We ran HISS on Zr4AlGa (I422) and found that its calculated energy band gap is 0.00 eV.

When Zr2S (P63/mmc) (+1.5% uniaxial strain along [0001]) is calculated with WC, the DOS within ~0.2 eV of EF is 0.511 states/eV per atom.

When Ba4Ge3O10 (I4/mmm) (+0.75% uniaxial strain along [110]) is calculated with r²SCAN, the strain energy per atom is 0.586 meV/atom and the longitudinal stress in uniaxial tension (+) or compression (−) is 1.887 GPa.

When Sr3Ca3GeO8 (C2/m) (+1.5% biaxial strain in the (001) plane) is calculated with GGA-PBEsol, the static relative permittivity is 18.5.

We ran HSE on Sn2Si5Ge (Pm) and found that its E_f is 0.14 eV per atom.

We ran GGA-PBEsol on KScC2O6 (R-3) and found that its elastic modulus C33 is 40.01 GPa, its elastic modulus C44 is 15.01 GPa, its VRH Poisson's ratio is 0.283, its isotropic aggregate VP is 5.519 km/s, its isotropic aggregate VS is 3.038 km/s and its elastic Debye temperature θD is 431.2 K.

When LiBSnO4 (I-4) is calculated with optPBE-vdW, the atomic volume is 11.5 Å3/atom.

When W2NiSi (P4/mmm) is calculated with GGA-PBEsol (remark: without LO-TO splitting), the highest phonon wavenumber at q = 0 (without LO–TO splitting) is 352 cm^-1.

We ran HSE on GaIn6Sb2As5 (R3m) and found that its calculated energy band gap is 0.00 eV.

We ran r²SCAN on Sr3SSe2 (P-3m1) and found that its direction-averaged hole mass mh (harmonic mean) is 0.535 m₀.

We ran LAK on InGaAsP (P-4m2) (remark: doubtful: it includes the strain energy of another functional's geometry) and found that its E_f is -0.45 eV per atom.

When ZnPd2In (Fm-3m) is calculated with r²SCAN, the volumetric mass density is 10.36 g cm⁻³, the mean distance to the closest neighbouring atom is 2.735 Å, the a-axis lattice constant is 6.317 Å and the ⟨d⟩ from the Zn site to its 8 NNs is 2.735 Å.

When InPbSb (P63mc) is calculated with HSE, the K0 is 22 GPa.

We ran PET-OMat-S (machine-learned potential) on SrZn2AlSi (Imm2) and found that its wavenumber of the lowest-lying optical phonon at the Brillouin zone centre (negative if imaginary) is 98.01 cm^-1.

We ran HSE on InGa3AsSb3 (P3m1) (on the lattice of InGa3PSb3) and found that its calculated energy band gap is 0.00 eV.

We ran HSE on PdCuGa2 (P4/mmm) and found that its wavenumber of the lowest-lying optical phonon at the Brillouin zone centre (negative if imaginary) is 66.79 cm^-1.

When Rb2CdZnF6 (Fm-3m) is calculated with PET-MAD-S 1.6 (machine-learned potential), the arithmetic mean of the Voigt and Reuss shear moduli is 31.66 GPa, the Young's modulus (Voigt–Reuss–Hill average) is 82.89 GPa, the elastic modulus C11 is 125.8 GPa, the elastic modulus C12 is 45.72 GPa, the elastic modulus C44 is 27.03 GPa and the VRH Poisson's ratio is 0.309.

We ran PET-OMat-S (machine-learned potential) on CdHgMn2Te4 (P3m1) (remark: not the ground state) and found that its arithmetic mean of the Voigt and Reuss shear moduli is 11.78 GPa, its Young's modulus (Voigt–Reuss–Hill average) is 31.76 GPa, its elastic modulus C11 is 52.17 GPa, its elastic modulus C12 is 30.17 GPa, its elastic modulus C13 is 23.51 GPa and its elastic modulus C33 is 55.37 GPa.

When Ca3PdAl3Ge2 (P-62m) is calculated with r2SCAN+SOC, the atomic volume is 20.4 Å3/atom.

We ran GW (G₀W₀@r2SCAN) on Sn2Pt2S6TeSe (Cm) and found that its calculated energy band gap is 1.49 eV.

We ran r²SCAN on Nb4Ta4SiGe3 (Amm2) and found that its wavenumber of the lowest-lying optical phonon at the Brillouin zone centre (negative if imaginary) is -47.29 cm^-1.

When Be2PN3 (Cmc21) is calculated with optB86b-vdW, the calculated lowest direct bandgap is 5.138 eV.

We ran HSE on GaTlF6 (R-3) and found that its calculated energy band gap is 4.96 eV.

When BaCoNiP2 (I-4m2) is calculated with LDA, the DOS within ~0.2 eV of EF is 0.954 states/eV per atom and the maximum atom-resolved spin moment is 0.000 Bohr magnetons.